Relaxed structures from a DFT study of interstitial Mg at the perfect screw dislocation in BN (F-43m)

They can include metastable forms and reference structures, such as a clean host or a free molecule. Learned potentials proposed many of the starting structures, and made any amorphous part.

The host after the guest has left (288 B and 288 N atoms, net moment 2 μB), relaxed in r2SCAN:
576
Lattice="13.5706 -12.5353 1.2763 13.1723 12.5353 -1.2763 0 0 10.2107" pbc="T T T"
B 9.374 6.499 -0.531
N 9.377 8.051 -0.536
N 10.876 3.878 -0.377
N 12.351 5.964 -0.371
N 16.784 6.023 -0.351
B 18.262 6.56 -0.411
B 10.875 8.555 -0.424
N 10.885 10.08 -0.378
N 15.316 3.92 -0.276
B 12.353 4.408 -0.334
B 16.781 4.466 -0.317
B 13.826 6.505 -0.335
N 13.827 8.062 -0.32
B 15.294 8.608 -0.298
N 13.875 1.811 -0.162
B 15.325 2.358 -0.192
N 15.283 10.171 -0.223
B 12.332 10.649 -0.24
N 12.48 -0.301 0.031
B 9.508 0.189 0.012
B 13.918 0.244 -0.021
B 2.748 0.269 0.013
B 7.05 0.384 0.24
N 2.701 1.838 0.173
N 11.054 -2.408 0.265
N 8.156 -0.387 0.257
B 4.151 2.388 0.251
N 4.153 3.945 0.339
N 19.969 -2.315 0.409
B 5.633 4.47 0.446
N 9.576 -4.486 0.486
B 19.961 -3.898 0.469
B 8.088 -1.86 0.497
N 7.127 1.862 0.495
B 7.131 6.532 0.569
N 8.071 -6.524 0.671
B 21.505 -1.842 0.657
B 21.967 2.379 0.698
N 8.636 3.89 0.741
N 21.977 3.925 0.652
B 6.578 -3.896 0.787
N 6.576 -2.334 0.827
N 21.622 -0.267 0.771
B 8.645 2.328 0.777
B 10.125 4.406 0.835
N 10.12 5.965 0.799
N 19.005 6.038 0.83
N 5.09 -4.419 0.877
N 20.455 1.913 0.86
B 18.996 4.493 0.861
N 14.569 5.993 0.949
B 11.608 6.484 0.874
B 16.041 6.536 0.938
N 11.613 8.029 0.881
B 20.387 0.437 0.981
B 17.519 2.397 1.04
N 13.102 3.891 0.981
N 17.524 3.951 0.955
B 14.57 4.433 0.983
N 16.041 8.096 0.955
B 13.083 8.576 0.956
N 13.081 10.132 1.027
B 3.563 -1.818 1.072
N 11.661 1.788 1.069
N 16.075 1.842 1.111
B 13.117 2.328 1.069
B 14.528 10.685 1.088
N 25.887 -0.327 1.189
N 3.508 -0.246 1.243
B 16.113 0.277 1.249
N 10.295 -0.327 1.347
N 14.677 -0.273 1.297
N 19.086 -0.209 1.299
B 0.556 0.225 1.269
B 11.72 0.216 1.264
B 4.926 0.315 1.326
B 14.716 -1.841 1.429
B 13.289 -10.227 1.516
N 13.26 -2.384 1.474
N 17.707 -2.328 1.528
B 10.304 -1.885 1.538
N 4.903 1.872 1.522
N 11.817 -10.777 1.553
N 13.281 -8.653 1.591
B 14.757 -8.11 1.579
N 14.76 -6.542 1.599
B 16.237 -6.002 1.611
N 11.799 -4.486 1.625
N 16.238 -4.436 1.582
B 13.27 -3.949 1.56
B 17.717 -3.902 1.611
B 19.182 -1.795 1.552
N 19.211 -6.511 1.738
B 11.796 -6.047 1.666
N 8.841 -2.421 1.721
B 24.211 2.283 1.682
B 6.361 2.405 1.698
B 10.305 -8.127 1.773
N 10.313 -6.568 1.761
N 20.706 -4.44 1.821
B 8.83 -3.95 1.802
N 6.383 3.942 1.769
N 22.672 1.811 1.925
B 7.88 4.436 1.928
N 7.881 5.993 1.912
B 7.324 -5.987 1.999
N 7.329 -4.436 1.99
B 22.206 -3.948 1.965
N 22.217 -2.399 1.986
B 21.237 4.464 1.976
B 9.374 6.499 2.021
N 9.377 8.051 2.017
B 23.723 -1.901 2.138
B 22.515 0.245 2.06
N 19.737 3.971 2.106
B 18.262 6.56 2.142
B 10.875 8.555 2.128
B 4.342 -3.901 2.203
N 23.763 -0.427 2.246
N 9.426 1.773 2.218
B 19.711 2.443 2.175
N 10.876 3.878 2.175
B 12.353 4.408 2.218
B 16.781 4.466 2.235
N 12.351 5.964 2.182
N 16.784 6.023 2.202
B 13.826 6.505 2.217
N 13.827 8.062 2.233
N 10.885 10.08 2.174
N 4.328 -2.333 2.277
B 5.794 -1.798 2.251
N 18.267 1.879 2.326
B 10.893 2.309 2.265
N 15.316 3.92 2.277
B 15.294 8.608 2.255
N 15.283 10.171 2.329
B 12.332 10.649 2.313
N 13.875 1.811 2.391
B 15.325 2.358 2.361
N 1.32 -0.283 2.505
N 5.703 -0.211 2.527
B 13.918 0.244 2.532
B 25.08 0.177 2.523
B 18.293 0.325 2.49
N 12.48 -0.301 2.583
N 16.876 -0.241 2.572
B 9.508 0.189 2.564
B 2.748 0.269 2.565
N 14.058 -10.735 2.731
N 15.475 -2.356 2.746
B 12.509 -1.867 2.727
B 16.936 -1.815 2.734
N 2.701 1.838 2.726
B 15.514 -10.186 2.756
N 15.506 -8.618 2.839
N 14.016 -4.464 2.845
B 15.488 -3.924 2.828
N 11.054 -2.408 2.818
N 8.156 -0.387 2.809
B 7.05 0.384 2.791
B 4.151 2.388 2.803
B 12.534 -8.139 2.908
B 16.978 -8.077 2.882
N 12.538 -6.569 2.918
N 16.982 -6.514 2.906
B 14.016 -6.031 2.879
N 18.469 -4.418 2.941
B 11.055 -3.964 2.913
N 4.153 3.945 2.891
N 11.046 -8.67 2.984
B 18.465 -5.986 2.97
N 9.576 -4.486 3.039
B 19.961 -3.898 3.022
N 19.97 -2.315 2.962
B 8.088 -1.86 3.05
N 7.127 1.862 3.048
B 5.633 4.47 2.999
B 9.569 -6.033 3.081
B 7.131 6.532 3.121
N 8.071 -6.524 3.224
B 21.505 -1.842 3.21
N 21.977 3.925 3.204
B 6.578 -3.896 3.34
N 21.622 -0.267 3.324
B 8.645 2.328 3.329
B 21.967 2.379 3.251
N 8.636 3.89 3.293
N 5.09 -4.419 3.43
N 6.576 -2.334 3.38
N 20.455 1.913 3.412
B 10.125 4.406 3.388
B 18.996 4.493 3.414
N 10.12 5.965 3.352
N 19.005 6.038 3.383
B 11.608 6.484 3.427
N 11.613 8.029 3.434
B 20.386 0.437 3.533
N 13.102 3.891 3.534
N 17.524 3.951 3.508
B 14.57 4.433 3.536
N 14.569 5.993 3.502
B 16.041 6.536 3.491
N 16.041 8.096 3.507
B 13.083 8.576 3.509
B 3.563 -1.818 3.625
N 11.661 1.788 3.622
B 13.117 2.328 3.621
B 17.519 2.397 3.593
N 13.081 10.132 3.58
B 14.528 10.685 3.641
N 25.887 -0.327 3.742
N 16.075 1.842 3.664
N 14.677 -0.273 3.85
N 3.508 -0.246 3.796
B 0.556 0.225 3.821
B 11.72 0.216 3.816
B 16.113 0.277 3.802
N 10.295 -0.327 3.9
N 19.086 -0.209 3.852
B 4.926 0.315 3.879
N 13.26 -2.385 4.026
B 14.716 -1.841 3.982
N 11.817 -10.777 4.105
B 13.289 -10.227 4.069
N 13.281 -8.653 4.144
B 14.757 -8.11 4.131
N 16.238 -4.436 4.135
B 13.27 -3.949 4.113
N 17.707 -2.329 4.081
B 10.304 -1.885 4.09
B 19.182 -1.795 4.104
N 4.903 1.872 4.075
N 14.76 -6.542 4.152
B 11.796 -6.047 4.219
B 16.237 -6.002 4.164
N 11.799 -4.486 4.178
B 17.717 -3.902 4.164
B 24.211 2.283 4.235
B 10.305 -8.127 4.326
N 10.313 -6.568 4.314
N 19.211 -6.511 4.29
N 8.841 -2.421 4.273
B 6.361 2.405 4.251
N 6.383 3.942 4.321
N 20.706 -4.441 4.374
B 8.83 -3.95 4.355
N 7.329 -4.436 4.542
B 22.206 -3.948 4.517
N 22.217 -2.399 4.538
N 22.672 1.811 4.478
B 7.88 4.436 4.481
B 21.237 4.464 4.529
N 7.881 5.993 4.464
B 7.324 -5.987 4.551
B 22.514 0.245 4.612
B 9.374 6.499 4.574
N 9.377 8.051 4.569
B 23.723 -1.901 4.69
B 19.711 2.443 4.728
N 10.876 3.878 4.728
N 19.737 3.971 4.659
N 12.351 5.964 4.735
B 18.262 6.56 4.694
B 10.875 8.555 4.681
N 10.885 10.08 4.727
B 4.342 -3.901 4.755
N 4.328 -2.333 4.829
B 5.795 -1.798 4.804
N 23.763 -0.426 4.799
N 9.426 1.773 4.77
B 10.893 2.309 4.818
N 15.316 3.92 4.829
B 12.353 4.408 4.771
B 16.781 4.466 4.788
N 16.784 6.023 4.754
B 13.826 6.505 4.77
N 13.827 8.062 4.786
B 15.294 8.608 4.808
N 13.875 1.811 4.944
N 18.267 1.879 4.878
B 15.325 2.358 4.913
N 15.283 10.171 4.882
B 12.332 10.649 4.866
B 18.292 0.324 5.043
N 1.32 -0.283 5.058
N 12.48 -0.301 5.136
N 5.703 -0.211 5.08
N 16.876 -0.241 5.125
B 9.508 0.189 5.117
B 13.918 0.244 5.085
B 25.08 0.177 5.076
B 2.748 0.269 5.118
N 14.058 -10.735 5.284
B 15.514 -10.186 5.309
N 15.475 -2.356 5.299
B 12.509 -1.867 5.28
B 16.936 -1.815 5.286
B 7.05 0.384 5.345
N 2.701 1.838 5.279
N 15.506 -8.618 5.392
B 16.978 -8.077 5.435
B 14.016 -6.031 5.431
N 14.016 -4.464 5.398
B 15.488 -3.924 5.381
N 11.054 -2.408 5.37
N 8.156 -0.387 5.362
B 4.151 2.388 5.356
N 4.153 3.945 5.444
N 11.046 -8.67 5.537
B 12.534 -8.139 5.46
N 12.538 -6.569 5.471
N 16.982 -6.514 5.459
B 18.465 -5.986 5.522
N 18.469 -4.418 5.494
B 11.055 -3.964 5.466
N 19.97 -2.315 5.515
B 9.569 -6.033 5.634
N 9.576 -4.486 5.592
B 19.961 -3.898 5.575
B 8.088 -1.86 5.603
N 7.127 1.862 5.6
B 5.633 4.47 5.551
B 7.131 6.532 5.674
N 8.071 -6.524 5.777
B 21.505 -1.842 5.762
B 21.967 2.379 5.804
N 8.636 3.89 5.846
N 21.977 3.925 5.757
B 6.578 -3.896 5.893
N 6.576 -2.334 5.932
N 21.622 -0.267 5.877
B 8.645 2.328 5.882
B 10.125 4.406 5.94
N 10.12 5.965 5.904
N 19.005 6.038 5.935
N 5.09 -4.419 5.982
N 20.455 1.913 5.965
B 18.996 4.493 5.966
B 11.608 6.484 5.979
B 16.041 6.536 6.044
N 11.613 8.029 5.986
B 20.386 0.437 6.087
B 17.519 2.397 6.146
N 13.102 3.891 6.086
N 17.524 3.951 6.061
B 14.57 4.433 6.089
N 14.569 5.993 6.055
N 16.041 8.096 6.06
B 13.083 8.576 6.062
N 13.081 10.132 6.132
B 3.563 -1.818 6.177
N 11.661 1.788 6.175
N 16.075 1.842 6.216
B 13.118 2.328 6.174
B 14.528 10.685 6.193
N 25.887 -0.327 6.295
N 3.508 -0.246 6.348
N 14.676 -0.273 6.402
N 19.086 -0.209 6.404
B 0.556 0.225 6.374
B 11.72 0.216 6.369
B 4.926 0.315 6.432
B 16.113 0.277 6.355
B 14.716 -1.841 6.535
N 10.295 -0.327 6.452
B 13.289 -10.227 6.622
N 13.26 -2.385 6.579
N 17.707 -2.328 6.634
B 10.304 -1.885 6.643
N 4.903 1.872 6.627
N 11.817 -10.777 6.658
N 13.281 -8.653 6.696
B 14.757 -8.11 6.684
N 14.76 -6.542 6.704
B 16.237 -6.002 6.716
N 11.799 -4.486 6.731
N 16.238 -4.436 6.687
B 13.27 -3.949 6.665
B 17.717 -3.902 6.717
B 19.182 -1.795 6.657
N 19.211 -6.511 6.843
B 11.796 -6.047 6.771
N 8.841 -2.421 6.826
B 24.211 2.283 6.787
B 6.361 2.405 6.804
B 10.305 -8.127 6.879
N 10.313 -6.568 6.866
N 20.706 -4.44 6.926
B 8.83 -3.95 6.908
N 6.383 3.942 6.874
N 22.672 1.811 7.03
B 7.88 4.436 7.033
N 7.881 5.993 7.017
B 7.324 -5.987 7.104
N 7.329 -4.436 7.095
B 22.206 -3.948 7.07
N 22.217 -2.398 7.091
B 21.237 4.464 7.081
B 9.374 6.499 7.127
N 9.377 8.051 7.122
B 23.723 -1.901 7.243
B 22.515 0.245 7.165
N 19.737 3.971 7.212
B 18.262 6.56 7.247
B 10.875 8.555 7.234
B 4.342 -3.901 7.308
N 9.426 1.773 7.323
B 19.711 2.444 7.281
N 10.876 3.878 7.281
B 12.353 4.408 7.324
B 16.781 4.466 7.341
N 12.351 5.964 7.287
N 16.784 6.023 7.307
B 13.826 6.505 7.323
N 13.827 8.062 7.338
N 10.885 10.08 7.28
N 4.328 -2.333 7.382
B 5.794 -1.798 7.356
N 23.763 -0.427 7.352
N 18.267 1.879 7.431
B 10.893 2.309 7.371
N 15.316 3.92 7.382
B 15.294 8.608 7.36
N 15.283 10.171 7.435
B 12.332 10.649 7.418
N 13.875 1.811 7.496
B 15.325 2.358 7.466
N 1.32 -0.283 7.61
N 5.703 -0.211 7.633
B 13.918 0.244 7.638
B 25.08 0.177 7.629
B 18.292 0.324 7.596
N 12.48 -0.301 7.689
N 16.876 -0.241 7.678
B 9.508 0.189 7.67
B 2.748 0.269 7.671
N 14.058 -10.735 7.836
B 12.509 -1.867 7.833
B 16.936 -1.815 7.839
N 2.701 1.838 7.831
B 15.514 -10.186 7.861
N 15.506 -8.618 7.945
B 15.488 -3.924 7.934
N 11.054 -2.408 7.923
N 15.475 -2.356 7.852
N 8.156 -0.387 7.914
B 7.05 0.384 7.897
B 4.151 2.388 7.909
B 12.534 -8.139 8.013
B 16.978 -8.077 7.988
N 12.538 -6.569 8.024
N 16.982 -6.514 8.012
B 14.016 -6.031 7.984
N 14.016 -4.464 7.951
N 18.469 -4.418 8.047
B 11.055 -3.964 8.019
N 4.153 3.945 7.997
N 11.046 -8.67 8.089
B 18.465 -5.986 8.075
N 9.576 -4.486 8.144
B 19.961 -3.898 8.127
N 19.969 -2.315 8.067
B 5.633 4.47 8.104
B 9.569 -6.033 8.187
B 8.088 -1.86 8.155
N 7.127 1.862 8.153
B 7.131 6.532 8.227
N 8.071 -6.524 8.329
B 21.505 -1.842 8.315
N 21.977 3.925 8.31
B 6.578 -3.896 8.445
N 21.622 -0.267 8.43
B 8.645 2.328 8.434
B 21.967 2.379 8.356
N 8.636 3.89 8.399
N 5.09 -4.419 8.535
N 6.576 -2.334 8.485
N 20.456 1.913 8.518
B 10.125 4.406 8.493
B 18.996 4.493 8.519
N 10.12 5.965 8.457
N 19.005 6.038 8.488
B 11.608 6.484 8.532
N 11.613 8.029 8.539
B 20.387 0.437 8.638
N 13.102 3.891 8.639
N 17.524 3.951 8.613
B 14.57 4.433 8.641
N 14.569 5.993 8.607
B 16.041 6.536 8.596
N 16.041 8.096 8.613
B 13.083 8.576 8.614
B 3.563 -1.818 8.73
N 11.661 1.788 8.727
B 13.117 2.328 8.727
B 17.519 2.397 8.698
N 13.081 10.132 8.685
B 14.528 10.685 8.746
N 25.887 -0.327 8.847
N 16.075 1.842 8.769
N 3.508 -0.246 8.901
B 0.556 0.225 8.927
B 11.72 0.216 8.922
B 16.113 0.277 8.907
N 10.295 -0.327 9.005
N 14.677 -0.273 8.955
N 19.086 -0.209 8.957
B 4.926 0.315 8.984
N 13.26 -2.385 9.132
B 14.716 -1.841 9.087
N 11.817 -10.777 9.211
B 13.289 -10.227 9.174
N 13.281 -8.653 9.249
B 14.757 -8.11 9.237
N 16.238 -4.436 9.24
B 13.27 -3.949 9.218
N 17.707 -2.329 9.186
B 10.304 -1.885 9.196
B 19.182 -1.795 9.21
N 4.903 1.872 9.18
N 14.76 -6.542 9.257
B 11.796 -6.047 9.324
B 16.237 -6.002 9.269
N 11.799 -4.486 9.284
B 17.717 -3.902 9.269
B 24.211 2.283 9.34
B 10.305 -8.127 9.431
N 10.313 -6.568 9.419
N 19.211 -6.511 9.396
N 8.841 -2.421 9.378
B 6.361 2.405 9.356
N 6.383 3.942 9.427
N 20.706 -4.44 9.479
B 8.83 -3.95 9.46
N 7.329 -4.436 9.648
B 22.206 -3.948 9.623
N 22.217 -2.398 9.644
N 22.672 1.811 9.583
B 7.88 4.436 9.586
B 21.237 4.464 9.634
N 7.881 5.993 9.57
B 7.324 -5.987 9.657
B 22.515 0.245 9.717
B 23.723 -1.901 9.796
B 19.711 2.443 9.833
N 19.737 3.971 9.764
B 4.342 -3.901 9.861
N 4.328 -2.333 9.935
B 5.795 -1.798 9.909
N 23.763 -0.427 9.905
N 9.426 1.773 9.876
B 10.893 2.309 9.923
N 18.267 1.879 9.984
B 18.293 0.324 10.149
N 1.32 -0.283 10.163
N 5.703 -0.211 10.185
N 16.876 -0.241 10.23
B 25.08 0.177 10.182
N 14.058 -10.735 10.389
B 15.514 -10.186 10.414
N 15.475 -2.356 10.404
B 12.509 -1.867 10.385
B 16.936 -1.815 10.391
N 15.506 -8.618 10.497
B 16.978 -8.077 10.54
B 14.016 -6.031 10.537
N 14.016 -4.464 10.503
B 15.488 -3.924 10.486
N 11.046 -8.67 10.642
B 12.534 -8.139 10.566
N 12.538 -6.569 10.576
N 16.982 -6.514 10.564
B 18.465 -5.986 10.628
N 18.469 -4.418 10.599
B 11.055 -3.964 10.571
B 9.569 -6.033 10.739
